Simulation summary

gaseous SiF3(hfac)⁻, doublet, anion of: trifluoro(hexafluoroacetylacetonato)silane by ωB97X-D3(BJ) => distance from the Si centre to the nearest ligand F atom 1.620 Å, maximum centre-to-ligand Si–F distance 1.652 Å, distance from the Si centre to the nearest ligand O atom 1.700 Å, maximum centre-to-ligand Si–O distance 1.805 Å, narrowest F–Si–F angle 91 °, ∠(F–Si–F)_max 120 °
amorphous phase of InGaZnO4 (270 K/ps quench), O atom (bonded to 1 In, 1 Ga and 1 Zn at 1.82 to 2.04 Å), undefected host, quenched structure no. 6 by HSE06 on r²SCAN geometries (remark: such values missed their lab check; a learned potential made the glass) => ¹⁷O QCC (C_Q) 5.48 MHz
amorphous Al3O3N, one Ar atom, at one cell's bottleneck, in a ring of 5 Al, 1 N and 4 O atoms, centred 0.71 Å from the nearest atom of the undisturbed glass, closest contact Ar to Al 2.36 Å by r²SCAN+rVV10 (remark: not checked against measurements; a learned potential made the glass; bonds of the glass change; one of the path's saddles is unconfirmed, so the barrier may be too low) => activation energy for permeation, from the gas phase to the top of the easiest path through the glass 5.37 eV, diffusion barrier (highest point on the lowest-barrier path through the glass, relative to the lowest-energy site) 3.43 eV, zero-point energy correction to the permeation barrier 0.04 eV
La-doped wurtzite Al0.83Sc0.17N with La on 4.17% of cation sites, zero stress, one Al38Sc8La2N48 special quasirandom structure (SQS) by r²SCAN+rVV10 => density 3.567 g/cm3, effective frequency of polar phonons polarized perpendicular to c 601 1/cm, effective polar phonon frequency (∥ c) 521 1/cm
alpha-aluminum oxide (R-3c), C_O defect, orientationally averaged, +4 charge state, C displaced on relaxation into an interstitial–vacancy-like pair, without phonon–carrier scattering by r²SCAN + T-matrix and Boltzmann transport (remark: this method missed its lab check on dopants that give free carriers; the defect's scattering is probably a little low) => κL at 300 K with 1 × 10¹⁷ defects/cm³ 39.5 W m-1 K-1, lattice thermal conductivity (LTC) with 1 × 10^18 defects/cm^3 at T = 300 K 39.2 W m-1 K-1, κph (T = 300 K, n_def = 1 × 10¹⁹ cm⁻³) 36.9 W m-1 K-1, κ_latt(300 K) at a defect concentration of 1×10²⁰ cm⁻³ 25.6 W m-1 K-1, kL (300 K, defect conc. 1e21 cm⁻³) 12.0 W m-1 K-1
interstitial oxygen in amorphous indium gallium oxide (In:Ga = 2:1), charge -2, as an oxide ion, with O bonded to Ga at 1.95 Å, In at 2.14 Å, In at 2.19 Å, In at 2.32 Å by r²SCAN (remark: a learned potential made the glass) => harmonic frequency of the defect's highest localized mode with the host clamped 576 1/cm, QTAIM charge of that O atom -1.33 e
aqueous-phase attack of the NH2O⁻ ion that cleaves the Si–N bond of SiF3-NHSiH3 (a cluster representing silicon nitride), 3 additional explicit water molecules, 1 M etchant, associative mechanism by ωB97M-V/SMD//B3LYP-D4 (remark: this method missed its lab check; no saddle was found, so a constrained structure stands in for it) => G(TS6, Si-N breaking) − G(separated reactants) at 25 °C -71.9 kJ mol⁻¹
PF3 adsorbed on the Al/Co-terminated CoAl(110) surface by r²SCAN+rVV10//rev-vdW-DF2 (remark: the same calculation in rev-vdW-DF2 missed its lab check on binding energies; the slab's lower magnetic state isn't used) => Gibbs free energy change on adsorption (harmonic) at 200 °C and 10 Pa -1.09 eV, Gibbs free energy change on adsorption (harmonic) at 300 °C and 10 Pa -0.84 eV, Gibbs free energy change on adsorption (harmonic) at 400 °C and 10 Pa -0.59 eV
Al7BN8 (Cm), W_Al defect, chemically ordered alloy, 4b site, 4 N neighbors, mean bond length 1.90 Å by DD-RSH-CAM (remark: spin-orbit coupling matters here, and is left out; less sure for a partly filled d or f shell) => (1−/0) CTL above the VBM 4.36 eV, (1−/0) CTL below the CBM 1.55 eV
amorphous 1:3:2 indium-gallium-zinc oxide, O atom (bonded to 1 In, 1 Ga and 1 Zn at 1.82 to 2.11 Å), undefected host, quenched structure no. 5 by r²SCAN (remark: such values missed their lab check; a learned potential made the glass) => ¹⁷O QCC (C_Q) 5.22 MHz, electric field gradient asymmetry parameter 0.66
polar orthorhombic (Pca21) Hf0.5Zr0.5O2 with Ga on 6.25% of the cation sites and compensating vacancies on 1.56% of the O sites, (001) film at 0% biaxial strain, one quasi-random Hf15Zr15Ga2O63 cell, uniform polarization reversal with oxygen crossing the cation planes, through Pbcm by LDA (remark: not checked against measurements) => transition-state energy for polarization switching, relative to the initial polar state 139.1 meV per formula unit, ΔE(reversed − initial), same dopant site occupancy 7.2 meV per formula unit, half the switched polarization along c 70.4 μC cm⁻²
amorphous In-Ga oxide (In:Ga = 1:1), O atom (bonded to 3 In and 1 Ga at 1.84 to 2.30 Å), defect-free, quenched sample 1 by r²SCAN with semicore states (remark: such values missed their lab check; a learned potential made the glass) => ¹⁷O QCC (C_Q) -2.97 MHz
ZrCl4 adsorbed on hydroxylated α-quartz SiO2(0001) with 9.7 geminal OH groups per nm², undissociated, 0.70 molecules/nm² by r²SCAN+rVV10 (remark: this method missed its lab check) => adsorption energy, defined as E(adsorbate/surface) − E(surface) − E(free adsorbate) -1.18 eV
rutile germania (P4_2/mnm), H_i-V_Ge complex, charge -2, spin 1/2, about Cs symmetry, nucleus: O with 2 Ge at 1.78 Å, 2.79 Å from the atom with the most spin, mean of 2 alike by DD-PBE0 on HSE06 geometries => isotropic part of the ¹⁷O hyperfine tensor -6.10 MHz, electron–nuclear dipolar coupling constant T for ¹⁷O (A∥ = A_iso + 2T) -3.03 MHz, ∫(ρ↑ − ρ↓) dV over the atom's Voronoi cell 0.016 electrons
an adlayer of atomic Br on Si-terminated hexagonal MoSi2(10-11), 1.07 nm² cell by r²SCAN+rVV10//rev-vdW-DF2 (remark: not checked against measurements) => average formation energy per adsorbate at a coverage of 0.9 nm⁻², relative to gas-phase Br2 -2.12 eV, average formation energy per adsorbate at a coverage of 2.8 nm⁻², relative to gas-phase Br2 -1.93 eV, average formation energy per adsorbate at a coverage of 3.7 nm⁻², relative to gas-phase Br2 -1.89 eV
gas-phase reaction BMe2(CF3) → BMe2 + CF3 by a collision-limit estimate on r²SCAN-D4//PBE0-D3(BJ) (remark: not checked against measurements) => upper bound on log10(k∞/s⁻¹) at 200 °C -26.0, upper bound on log10(k∞/s⁻¹) at 300 °C -18.2, upper bound on log10(k∞/s⁻¹) at 400 °C -12.7